DFT results

When the band of the Si-O stretch of OH bonded to Hf and Si (one mode per cell) at the reacting site before the step O-Hf(NEtMe)(OH)2* + H2O → O-Hf(OH)3* + HNEtMe (earlier: Hf(NEtMe)4 binds at O-H and loses NEtMe as HNEtMe, then H2O replaces the grafted group's NEtMe with OH, releasing HNEtMe (twice)) on α-cristobalite SiO2(101) surface with 4.9 single silanol groups per nm² (supercell cross-section 1.6 nm²) is calculated with PBEsol (remark: not checked against measurements; rough, from few k-points), the integrated IR absorption intensity per cell, summed over both in-plane polarisations is 190 km/mol. We ran RPBE on r2SCAN geometries on a calcium-for-niobium substitution in NbSi2 [P6222] (chemical potentials bounded by the elemental phases or spontaneous vacancy formation, competing compounds not considered) (remark: not checked against measurements) and found that its solution energy of Ca under Nb-rich conditions, relative to bulk Ca is 3.14 eV and its solution energy of Ca under Si-rich conditions, relative to bulk Ca is 1.56 eV. We ran RPBE//rev-vdW-DF2 on the reaction Ir(acac)(CO)2* → Ir(CH3C(O)CC(CH3)O)(CO)2* + H* on Ir(211) precovered with 7.7 O per nm² (1.82 nm² cell, acac: acetylacetonate) and found that its ETS relative to the gas-phase reactant is 2.96 eV and its ΔETS relative to the clean surface (gas-phase reference for both) is 4.00 eV. When gaseous In(GeH2Cl)Cl2 is calculated with ωB97X-D3(BJ), the dipole moment is 3.38 D. We ran r²SCAN on brittle cleavage along a (10-10) sheet of Si solutes occupying N lattice sites in TaN [P-6m2] (WC-type lattice, Si density 2.95 nm⁻² or 1 in 4 primitive plane cells, charge-neutral cell, cut between atomic layers 1.70 Å apart, exposing N on one side and Ta on the other) (remark: not checked against measurements; r2SCAN probably overstates the clean faces' magnetism; the guest affects this cut only indirectly) and found that its rigid ΔW_sep per Si atom (doped minus pure crystal) is -1.56 eV, its critical cleavage stress σc for rigid separation is 54.2 GPa and its relative change in maximum cleavage stress compared with the pristine crystal is -13.8 %. We ran RPBE + dilute-defect thermodynamics on Al3Hf [I4/mmm] (0.2 at.% excess Al, D022 structure) (remark: the same calculation in r2SCAN missed its lab check on diffusion in compounds) and found that its Q_eff(V_Al, ⟂ c, 300 °C) = E_f + Em is 3.51 eV, its Q_eff(V_Hf, ⟂ c, 300 °C) = E_f + Em is 3.01 eV, its Ea = E_f + Em for diffusion in the ab plane mediated by Al antisite-vacancy pairs at 300 °C, effective value is 2.84 eV, its Ea = E_f + Em for diffusion in the ab plane mediated by Hf antisite-vacancy pairs at 300 °C, effective value is 6.41 eV, its total effective activation energy for diffusion perpendicular to the c axis by vacancy pairs (divacancies) at 300 °C, formation plus migration is 3.75 eV and its effective activation energy for Al interstitial-mediated diffusion in the basal plane at 300 °C (formation + migration) is 1.53 eV. We ran r2SCAN+rVV10 on one Si atom on free-standing graphene with a six-atom hole (one ring) whose 6 rim atoms are replaced by O (where it lands) (remark: bonds of the sheet break open) and found that its vertical distance from the central plane of the sheet is 0.83 Å, its AIM atomic charge q(Si) is 1.49 e, its m_Si within the PAW augmentation sphere is 0.00 μB, its closest Si···O contact distance between guest and sheet is 1.75 Å, its closest Si···C contact distance between guest and sheet is 1.89 Å and its largest atomic shift in the 2D host lattice is 1.22 Å. When an iridium-for-silicon substitution in beta-Si3N4 [P63/m] (q = 0, S = 1/2, approximate Cs symmetry) is calculated with DD-PBE0 on HSE06 geometries, the N↑ − N↓ summed over all Ir atoms is 0.57 electrons, the N↑ − N↓ summed over all N atoms is 0.38 electrons and the N↑ − N↓ summed over all Si atoms is 0.05 electrons.